First-principles data

crystal	symmetry	case	measured	theory	remark	result
cubic PbCdRhIr	F-43m	-	-	LDA	-	lowest optical phonon at the zone centre (negative if imaginary) 117.4 cm⁻¹
tetragonal In6TiHfSc4	I4/mmm	+2.25% biaxial strain in the (001) plane	-	PBEsol	-	lowest optical phonon at the zone centre (negative if imaginary) 67.79 cm⁻¹
cubic BiHgSrNa	F-43m	-	-	SevenNet-0 (machine-learned potential)	-	lowest optical phonon at the zone centre (negative if imaginary) 37.46 cm⁻¹
AgAl4	R-3m	-	-	LDA	-	lowest optical phonon at the zone centre (negative if imaginary) 76.99 cm⁻¹
rhombohedral CuCo3Ca2	R-3m	-	-	r2SCAN	-	lowest optical phonon at the zone centre (negative if imaginary) 127.2 cm⁻¹
tetragonal PtRu	P4/nmm	-	-	r2SCAN	-	lowest optical phonon at the zone centre (negative if imaginary) 89.92 cm⁻¹
double perovskite TaScBa2O6	-	-	-	r2SCAN	-	lowest optical phonon at the zone centre (negative if imaginary) 112.7 cm⁻¹; mean electronic relative permittivity 4.552; long-wavelength refractive index (mean over directions) 2.134; birefringence (extraordinary less ordinary index) 0.000
Sn4Ge2SeTe5	P3m1	-	-	PBEsol	-	lowest optical phonon at the zone centre (negative if imaginary) 31.49 cm⁻¹
RbBeCl3	Cmc21	-	-	PET-OMat-S (machine-learned potential)	-	lowest optical phonon at the zone centre (negative if imaginary) 23.51 cm⁻¹
orthorhombic Pd2V	Immm	-	-	PET-MAD-S 1.6 (machine-learned potential)	-	lowest optical phonon at the zone centre (negative if imaginary) 134.1 cm⁻¹
Au2HgSiS2Se2	C2	on the lattice of Ag2HgSiS2Se2	-	r2SCAN	-	lowest optical phonon at the zone centre (negative if imaginary) 33.51 cm⁻¹
tetragonal Bi2Ca2Sr2S	I4/mmm	-1.5% uniaxial strain along [001]	-	PBEsol	-	lowest optical phonon at the zone centre (negative if imaginary) 46.72 cm⁻¹
triclinic HgCuNaGeSSe3	P1	on the lattice of NaCuHgSnSSe3	-	r2SCAN	-	lowest optical phonon at the zone centre (negative if imaginary) 30.09 cm⁻¹
Ca2HgNBi	P4/mmm	-	-	HSE06	-	lowest optical phonon at the zone centre (negative if imaginary) 39.19 cm⁻¹
trigonal Sn2ZrSe4Te2	P3m1	-	-	rVV10	-	lowest optical phonon at the zone centre (negative if imaginary) 15.20 cm⁻¹
trigonal Sn2AlYMg	P3m1	on the lattice of MgYAlGe2	-	PBEsol	-	lowest optical phonon at the zone centre (negative if imaginary) 103.9 cm⁻¹
CsScS2O8	P-3m1	-	CsScS2O8 (trigonal, anhydrous alum type, P321): refractive index = 1.56 (single crystal, at 589 nm, in the basal plane)	PBEsol	-	lowest optical phonon at the zone centre (negative if imaginary) -71.55 cm⁻¹; mean electronic relative permittivity 2.644; long-wavelength refractive index (mean over directions) 1.626; birefringence (extraordinary less ordinary index) -0.049
monoclinic NaPS2	C2/c	on the lattice of NaAsS2	-	PBEsol	-	lowest optical phonon at the zone centre (negative if imaginary) -104.5 cm⁻¹
tetragonal Zn5Se4Te	I-4m2	-1% biaxial strain in the (100) plane	-	HSE06	-	lowest optical phonon at the zone centre (negative if imaginary) 47.89 cm⁻¹
B2AsN	P-4m2	at 2 GPa	-	PET-OMat-S (machine-learned potential)	-	lowest optical phonon at the zone centre (negative if imaginary) 304.9 cm⁻¹
tetragonal Ag5ScSi	P4/mmm	-	-	PET-MAD-S 1.6 (machine-learned potential)	doubtful: it relaxed to a cell whose proportions differ from the given one's by over 8%	lowest optical phonon at the zone centre (negative if imaginary) 70.81 cm⁻¹
trigonal TlMgO6I	P312	at 16 GPa	-	HSE06	-	lowest optical phonon at the zone centre (negative if imaginary) 84.86 cm⁻¹
tetragonal NiMnTiHf	P4mm	-	-	HSE06	-	lowest optical phonon at the zone centre (negative if imaginary) 115.5 cm⁻¹
beta-Sn	-	+2% biaxial strain in the (110) plane	-	HSE06	-	lowest optical phonon at the zone centre (negative if imaginary) 47.66 cm⁻¹
orthorhombic Ni2Al3	Immm	+1% biaxial strain in the (100) plane	-	PET-MAD-S 1.6 (machine-learned potential)	-	lowest optical phonon at the zone centre (negative if imaginary) 90.77 cm⁻¹
tetragonal Hg2Cd2MgTe5	I-4m2	-	-	AM05	-	lowest optical phonon at the zone centre (negative if imaginary) 19.38 cm⁻¹
MgHg4Se5	R3m	-	-	r2SCAN	-	lowest optical phonon at the zone centre (negative if imaginary) 17.09 cm⁻¹
tetragonal Zr2N	P4_2/mnm	-	-	rev-vdW-DF2	-	lowest optical phonon at the zone centre (negative if imaginary) 44.10 cm⁻¹
trigonal NbTi5C3N3	P3m1	-	-	PET-MAD-S 1.6 (machine-learned potential)	-	lowest optical phonon at the zone centre (negative if imaginary) 106.4 cm⁻¹
rhombohedral CdPb3Se3Te	R3m	-	-	optB88-vdW	-	lowest optical phonon at the zone centre (negative if imaginary) 22.16 cm⁻¹
rhombohedral Ge5Si3	R3m	-	-	PBEsol	-	lowest optical phonon at the zone centre (negative if imaginary) 56.90 cm⁻¹
rhombohedral SrBaTe2	R-3m	-	-	SG4	-	lowest optical phonon at the zone centre (negative if imaginary) 81.37 cm⁻¹; mean electronic relative permittivity 6.399; long-wavelength refractive index (mean over directions) 2.530; birefringence (extraordinary less ordinary index) 0.007